Calculated properties

## ZnTe, v_Te, global-minimum configuration found for each charge state
r2SCAN results
remark: not checked against measurements
relaxation volume ΔV_rel of the 0 charge state: -14.3 Å^3
minimum dE_f/dε over defect orientations for biaxial tensile strain in the (001) plane, charge state 0: 20 meV/%
max. slope of formation energy vs. (001) biaxial tensile strain across orientational variants of the defect, charge 0: 82 meV/%
rate of change of the formation energy with uniaxial-stress tensile strain along [110], q = 0, lowest value over orientations: 3 meV/%
strain derivative of the defect formation energy for uniaxial stress along [110] (tensile strain positive), charge state 0, maximum over defect orientations: 78 meV/%

## α-cristobalite SiO2(101) with 4.9 single silanols per nm², C atom (in a molecule with no bond to the surface; bonded to H, 2 C and Hf; one of 10 alike) of intact adsorbed HfCp2Cl2, coverage 0.61 per nm²
PBEsol ΔSCF on r²SCAN+rVV10 geometries results
remark: its lab check passed, but had no case like this
EB(C 1s) (adsorbate-free surface E_vac = 0, calibrated to one experimental line): 290.57 eV

## amorphous 1:1:4 indium-gallium-zinc oxide, O atom (bonded to 1 In and 3 Zn; 3.57 Å from the defect) at interstitial H (charge +1; as a hydroxyl; nearest metals Zn at 2.3 Å, Ga at 2.6 Å, Ga at 2.7 Å, In at 2.9 Å and Zn at 2.9 Å)
r2SCAN results
remark: not checked against measurements; a learned potential made the glass; without the cell's charged background, about 0.2 eV higher per unit of positive charge; with the core hole its sign may differ
initial-state O 1s core-level binding energy shift relative to the O average in the defect-free film: 0.14 eV
initial-state ΔBE(O 1s) vs. the same atom without the defect: 0.08 eV

## F_O defect in a-In-Ga-O (In/Ga = 1/2), at an O site with original Ga–O bonds of 1.89 and 2.10 Å and In–O bonds of 2.21 and 2.24 Å
r2SCAN results
remark: a learned potential made the glass; not checked against measurements; one site in one model; may include the glass's own relaxation
Fermi level, counted upwards from the conduction band minimum, at which the ion takes two electrons and parts into a neutral O vacancy and a distant ion (charge +1): 0.75 eV

## Ir(111) slab with a p(2×2) array of O adatoms in threefold fcc positions (¼ monolayer), O atom (bonded to C; O-C 1.18 Å; one of 2 alike) of intact adsorbed dicobalt hexacarbonyl tert-butylacetylene, surface concentration Γ = 0.98 nm⁻²
RPBE ΔSCF on r²SCAN+rVV10 geometries results
remark: its lab check passed, but had no case like this; at best metastable, as a reacted form is lower
O 1s binding energy (referenced to the Fermi level, calibrated to one measured line): 531.09 eV

## MgZnO2(Pmc21):Sb_Zn 6.25%, 1.3×10²¹ cm⁻³, ordered alloy host, neutral dopants in a periodic supercell, lattice fixed at undoped r2SCAN values, Cs site, without spin-orbit coupling
LAK on r²SCAN geometries results
remark: not checked against measurements; another form is close in energy, and other methods may prefer it; the Fermi level is uncertain
height of the Fermi level above the conduction band bottom: 0.678 eV

## H loss from SiH3CH3* to give SiH2CH3* and H* on the Si-terminated (111) facet of NiSi2 already carrying 15.6 Ni adatoms per nm², simulation cell of 1.15 nm² in the surface plane
harmonic transition-state theory on r²SCAN+rVV10//rev-vdW-DF2 results
remark: the same calculation in rev-vdW-DF2 missed its lab check on clean surfaces' barriers
log10(k1/s⁻¹), forward step, T = 200 °C: 12.8
log10(k1/s⁻¹), forward step, T = 300 °C: 12.8
log10(k1/s⁻¹), forward step, T = 400 °C: 12.8
common logarithm of the rate constant of the back reaction in s⁻¹ per site, at 300 °C and unit coverages: 11.3
common logarithm of the reaction probability per molecule striking the surface from the gas at 300 °C: 0.0

## NO/θ-TaN(0001) with a full monolayer of NH on the next-layer N positions, coverage 1.12 × 10¹⁴ cm⁻², molecular state
RPBE results
remark: not checked against measurements; an idealized termination; a bond of the surface opens
adsorption energy, defined as E(adsorbate/surface) − E(surface) − E(free adsorbate): 0.05 eV